Ni6Pd2Pt in P42/mnm, no. 136 / DFT (r2SCAN) / nearest-neighbour Ni–Ni distance: 2.43 Å / Ni–Pd nearest-neighbor distance: 2.53 Å / Ni–Pt nearest-neighbor distance: 2.59 Å
CsRbAuF6 in Cm, no. 8 / DFT (r2SCAN) / Au–F nearest-neighbor distance: 1.94 Å / Rb–F nearest-neighbor distance: 2.95 Å / Cs–F nearest-neighbor distance: 2.96 Å
Gd4Zr3O12 in P-1, no. 2 / DFT (r2SCAN) / Zr–O nearest-neighbor distance: 2.07 Å / Gd–O nearest-neighbor distance: 2.22 Å
Pb2AlSnS5 in Cmc21 / DFT (r2SCAN) / Al–S nearest-neighbor distance: 2.22 Å / Sn–S nearest-neighbor distance: 2.60 Å / Pb–S nearest-neighbor distance: 2.83 Å
ThFe2Ge2 in I4/mmm, no. 139 / DFT (r2SCAN) / Fe–Ge nearest-neighbor distance: 2.43 Å / Th–Ge nearest-neighbor distance: 3.19 Å
MgSc2Hf3N6 in C2/m / DFT (r2SCAN) / Hf–N nearest-neighbor distance: 2.21 Å / Sc–N nearest-neighbor distance: 2.26 Å / Mg–N nearest-neighbor distance: 2.27 Å
Mn2Sb2O7 in Fd-3m / r²SCAN+U / Sb–O nearest-neighbor distance: 1.96 Å / Mn–O nearest-neighbor distance: 2.20 Å
Sr2Zn3In in Fmmm / DFT (r2SCAN) / nearest-neighbour Zn–Zn distance: 2.60 Å / Zn–In nearest-neighbor distance: 2.72 Å / Sr–Zn nearest-neighbor distance: 3.33 Å / Sr–In nearest-neighbor distance: 3.44 Å